DFT results

hexagonal TiCoGe (P6̄2m), +0.8% [0001] uniaxial strain by OFR2 -> average DOS within approximately ±0.2 eV of the Fermi level 0.698 states/eV per atom, spin polarization ratio near the Fermi energy 14.12 %, largest local spin magnetic moment μ_spin 0.233 μB
trigonal VMoSiC₃ (P3m1) by BLYP -> average DOS within approximately ±0.2 eV of the Fermi level 0.491 states/eV per atom
rhombohedral auric bromide (R3̄m) by WC -> average DOS within approximately ±0.2 eV of the Fermi level 0.467 states/eV per atom, Fermi velocity averaged over the Fermi surface 2.384 10⁵ m/s
orthorhombic Hf₃SiO (Cmcm) by PBEsol -> average DOS within approximately ±0.2 eV of the Fermi level 0.305 states/eV per atom
cubic ScIr₂In (Fm3̄m) by HSEsol -> average DOS within approximately ±0.2 eV of the Fermi level 0.088 states/eV per atom
A15 Cr₃Pt, under 10 GPa pressure by r2SCAN+rVV10 -> average DOS within approximately ±0.2 eV of the Fermi level 1.337 states/eV per atom
LaCrC2 (Amm2), at 4 GPa by rSCAN -> average DOS within approximately ±0.2 eV of the Fermi level 0.320 states/eV per atom, Fermi velocity averaged over the Fermi surface 4.021 10⁵ m/s, spin polarization ratio near the Fermi energy 22.92 %, largest local spin magnetic moment μ_spin 1.818 μB
tetragonal LaIr₂Ga₂ (P4/nmm) by LDA -> average DOS within approximately ±0.2 eV of the Fermi level 0.456 states/eV per atom
trigonal Zr₃S₃Se₂Te (P3m1), using the Ti₃S₃Se₂Te cell parameters by HSE06+D3(BJ) -> average DOS within approximately ±0.2 eV of the Fermi level 0.308 states/eV per atom
tetragonal Cr₅Mo₄Fe (P4/mmm) by r2SCAN (remark: doubtful) -> average DOS within approximately ±0.2 eV of the Fermi level 0.658 states/eV per atom, spin polarization ratio near the Fermi energy 30.97 %, largest local spin magnetic moment μ_spin 2.591 μB
beta-tungsten monoboride, +1.6% [010] uniaxial strain by LDA+SOC -> average DOS within approximately ±0.2 eV of the Fermi level 0.416 states/eV per atom, Fermi velocity averaged over the Fermi surface 6.250 10⁵ m/s
Co2NiPt2 (R3m) by AM05 -> average DOS within approximately ±0.2 eV of the Fermi level 1.863 states/eV per atom, spin polarization ratio near the Fermi energy -78.27 %, largest local spin magnetic moment μ_spin 1.943 μB
trigonal Pt₃Pd₂Cu (P3̄m1), under 3 GPa pressure by vdW-DF-C09 -> average DOS within approximately ±0.2 eV of the Fermi level 1.510 states/eV per atom
Y4PdAu2Zn (R-3m), -1% uniaxial strain along [11-20] by PBEsol -> average DOS within approximately ±0.2 eV of the Fermi level 0.608 states/eV per atom, E_strained − E_unstrained 0.593 meV atom⁻¹, uniaxial stress (tension positive) -0.873 GPa
ZnAl2GeO6 (P-6m2) by PBEsol -> average DOS within approximately ±0.2 eV of the Fermi level 0.082 states/eV per atom
orthorhombic Ti₃SiB (Cmcm) by BEEF-vdW -> average DOS within approximately ±0.2 eV of the Fermi level 0.738 states/eV per atom
rhombohedral ordered BaGa₀.₅Al₀.₅ (R3m) by HSE06 (remark: doubtful) -> average DOS within approximately ±0.2 eV of the Fermi level 0.348 states/eV per atom, Fermi velocity averaged over the Fermi surface 3.738 10⁵ m/s
monoclinic ordered Hf₀.₅Zr₀.₅Se₁.₅Te₀.₅ (Pm) by MS-B86bl -> average DOS within approximately ±0.2 eV of the Fermi level 0.065 states/eV per atom
rhombohedral Na₂FeRuSe₆ (R3̄) by TM -> average DOS within approximately ±0.2 eV of the Fermi level 0.695 states/eV per atom, spin polarization ratio near the Fermi energy 10.70 %, largest local spin magnetic moment μ_spin 2.109 μB
monoclinic Nb₂TaSiGe₅ (C2) by r2SCAN -> average DOS within approximately ±0.2 eV of the Fermi level 0.356 states/eV per atom, G_VRH 122.3 GPa, polycrystalline Young's modulus (Hill) 293.2 GPa, Poisson's ratio νH in the Hill approximation 0.199, polycrystalline longitudinal sound velocity 6.071 km/s, S-wave velocity of the polycrystalline material 3.722 km/s
monoclinic strontium iron niobate (C2/m) by LDA (remark: not the ground state) -> average DOS within approximately ±0.2 eV of the Fermi level 0.368 states/eV per atom, spin polarization ratio near the Fermi energy -0.13 %, largest local spin magnetic moment μ_spin 3.444 μB
YPd (Cmcm), on the lattice of YCu by AM05 -> average DOS within approximately ±0.2 eV of the Fermi level 0.654 states/eV per atom, Fermi velocity averaged over the Fermi surface 4.860 10⁵ m/s
orthorhombic Ti₂Ag₃ (Cmcm) by LDA -> average DOS within approximately ±0.2 eV of the Fermi level 0.867 states/eV per atom, spin polarization ratio near the Fermi energy 5.48 %, largest local spin magnetic moment μ_spin 0.839 μB
monoclinic Y₄AuAsSe₂ (P2/m) by LDA -> average DOS within approximately ±0.2 eV of the Fermi level 0.558 states/eV per atom
tetragonal CaPt₂AlSn (P4/nmm), -1% [110] uniaxial strain by WC -> average DOS within approximately ±0.2 eV of the Fermi level 0.564 states/eV per atom
rhombohedral Sr₂CoGe (R3m) by HSE06 -> average DOS within approximately ±0.2 eV of the Fermi level 0.794 states/eV per atom
HfTi2Cr2N5 (R3m) by HSE12 -> average DOS within approximately ±0.2 eV of the Fermi level 0.142 states/eV per atom, spin polarization ratio near the Fermi energy -13.71 %, largest local spin magnetic moment μ_spin 2.611 μB
orthorhombic ZrCoNiZn (F222), under biaxial strain of -3% in the (110) plane by LDA -> average DOS within approximately ±0.2 eV of the Fermi level 0.643 states/eV per atom, Fermi velocity averaged over the Fermi surface 3.679 10⁵ m/s
orthorhombic ordered La₂GeS₀.₅Se₀.₅ (Cmmm) by r2SCAN -> average DOS within approximately ±0.2 eV of the Fermi level 0.240 states/eV per atom
HfRh (P4/mmm), on the lattice of TiRh by r2SCAN -> average DOS within approximately ±0.2 eV of the Fermi level 0.778 states/eV per atom, Fermi velocity averaged over the Fermi surface 5.453 10⁵ m/s, G_VRH 68.98 GPa, polycrystalline Young's modulus (Hill) 193.9 GPa, C11 418.0 GPa, C12 266.1 GPa
TaMo7 (P4/mmm) by TPSS -> average DOS within approximately ±0.2 eV of the Fermi level 0.524 states/eV per atom
cubic Nb₃W₅ (Im3̄m), under biaxial strain of -1.2% in the (001) plane by r2SCAN -> average DOS within approximately ±0.2 eV of the Fermi level 0.448 states/eV per atom, E_strained − E_unstrained 6.980 meV atom⁻¹, average in-plane stress (tensile positive) -5.760 GPa